Computed values

With DFT-PBEsol, we obtain for copper atoms randomly occupying rhodium lattice sites in Rh (space group Fm-3m) (2.9 per 100 lattice sites) a minimum Cu–Cu nearest-neighbor distance of 2.60 Å, a minimum interatomic distance r_min for Cu-Rh pairs of 2.64 Å and a minimum Rh–Rh nearest-neighbor distance of 2.64 Å.